DFT results

BaGeO3 [No. 148], +0.5% biaxial strain in the (11-20) plane by r2SCAN -> mean atomic volume 14 Å³/atom
ordered Sr0.5Ca0.5AuGa [No. 164], +1.5% uniaxial strain along [1-100], other dimensions held by HISS -> theoretical bandgap energy 0.0 eV
ScIn2S4Br [C2/m], on the lattice of ScBi2S4Br by r2SCAN (remark: without LO-TO splitting) -> ω_max(Γ) 289 1/cm
orthorhombic CuO2Sr, at 5 GPa by PBEsol -> density of states within about 0.2 eV of the Fermi energy 0.167 states/eV per atom
H2SSr2 [No. 139], on the lattice of Ba2SH2 by HSE06 (remark: without LO-TO splitting) -> ω_max(Γ) 858 1/cm
AgCuSe6Sr2Y2 [No. 38] by r2SCAN -> formation energy from the elements -1.8 eV per atom
ordered In0.5Ga0.5YN2 [No. 160] by r2SCAN (remark: doubtful) -> ε(0) 13
Ta2V3W [No. 166] by HSE06 -> mean atomic volume 15 Å³/atom
Hf2Rh9V [No. 164] by SevenNet-0 (machine-learned potential) -> mean atomic volume 15 Å³/atom
Hf3ZrN4 [Pmm2], on the lattice of Hf3TiN4 by PBEsol -> density of states within about 0.2 eV of the Fermi energy 0.249 states/eV per atom
YCo2Ni2Sn [Cmmm] by HSEsol -> density of states within about 0.4 eV of the Fermi energy 0.418 states/eV per atom, spin polarization P close to the Fermi level -10.69 %, maximum phonon frequency at Γ (simulation cell) 304.0 1/cm, largest local spin magnetic moment μ_spin 1.989 μB, enthalpy of mixing ΔH_mix from the Cmmm end members YNi4Sn and YCo4Sn 15.92 meV per atom
AuCuNi2 [No. 123] by PET-OMat-S (machine-learned potential) -> elastic stiffness coefficient c44 90.23 GPa, Hill-averaged Poisson ratio 0.346, longitudinal sound speed in the polycrystalline material 4.539 km s⁻¹, transverse elastic wave velocity in the polycrystal 2.200 km s⁻¹, ΘD (elastic) 314.8 K